DFT results

Q: What does BLYP+D3 give for InAlO3 (R3c) (+0.5% biaxial strain in the (11-20) plane)?
A: The electron effective mass is 0.30 electron masses.

Q: What does DFT (PBE) give for N4PbSi2 (I-42d) (remark: doubtful)?
A: The hole mass (harmonic mean over directions) is 2.315 m_e.

Q: What does MACE-MPA-0 (machine-learned potential) give for Ge2HfO8Zr (P2) (remark: without LO-TO splitting)?
A: The highest zone-center phonon is 782 cm⁻¹.

Q: What does DFT (r2SCAN) give for rocksalt SSr?
A: The shear modulus (Hill average) is 35.17 GPa, the Young's modulus (Hill average) is 86.22 GPa, the elastic constant C11 is 119.5 GPa, the elastic constant C12 is 18.85 GPa and the elastic constant C44 is 27.57 GPa.

Q: What does DFT (PBE) give for AlAs4Ga4P (Cm)?
A: The formation energy is -0.38 eV per atom.

Task: estimate the DFT (PBE) result for In (R-3m) (remark: doubtful: it relaxed to a cell whose proportions differ from the given one's by over 8%).
Answer: density of states within about 0.4 eV of the Fermi level 0.468 states/eV per atom and highest zone-centre vibration of the computed cell 114.4 cm⁻¹

Task: estimate the DFT (PBEsol) result for CrMoN2 (Pmm2) (-1.5% (001) biaxial strain).
Answer: lattice constant a 2.665 Å, lattice constant b 2.723 Å, lattice constant c 4.804 Å, density 8.381 g/cm³, mean distance to the nearest neighbour 2.057 Å and shortest distance from N to its first shell of neighbours 2.038 Å

Q: What does DFT (PBEsol) give for CoSb2 (Pnnm) (-1% uniaxial strain along [010])?
A: The longest distance from Co to its first shell of neighbours is 2.521 Å and the mean transverse strain is 0.199 %.

Task: estimate the LAK result for CrTiCN (Pm).
Answer: density of states within about 0.4 eV of the Fermi level 0.146 states/eV per atom and largest spin moment on one atom 2.518 μB

Q: What does PBE+D3(BJ) give for NbW3S8 (Pmm2) (+2.25% shear strain between [100] and [001])?
A: The density of states within about 0.4 eV of the Fermi level is 0.230 states/eV per atom, the energy relative to the unstrained cell is 2.469 meV/atom and the shear stress is 2.018 GPa.

Task: estimate the PBE+D3(BJ) result for demicheleite-(Br) (BiBrS) (-3% (100) biaxial strain).
Answer: longest distance from Bi to its first shell of neighbours 3.016 Å and strain normal to the (100) plane 2.536 %

Q: What does DFT (PBE) give for La2MoN4V (P-6m2)?
A: The formation energy is -0.78 eV per atom.

Q: What does DFT (r2SCAN) give for CdHgBe2S4 (P3m1)?
A: The volume is 19.7 Å³ per atom.

Q: What does DFT (PBE) give for Cs2LaO8Ta2 (P4/mmm)?
A: The lattice constant a is 3.916 Å, the lattice constant c is 15.40 Å, the density is 6.289 g/cm³, the mean distance to the nearest neighbour is 2.314 Å, the shortest distance from Cs to its first shell of neighbours is 3.251 Å and the longest distance from Cs to its first shell of neighbours is 3.365 Å.

Q: What does DFT (PBEsol) give for GaInTe2 (I4/mcm) (+1.2% (001) biaxial strain)?
A: The energy relative to the unstrained cell is 1.255 meV/atom and the mean in-plane stress, positive in tension is 0.616 GPa.

Task: estimate the DFT (r2SCAN) result for Ruddlesden-Popper O4Sr2Zr (-1.5% (001) biaxial strain).
Answer: volume 15.2 Å³ per atom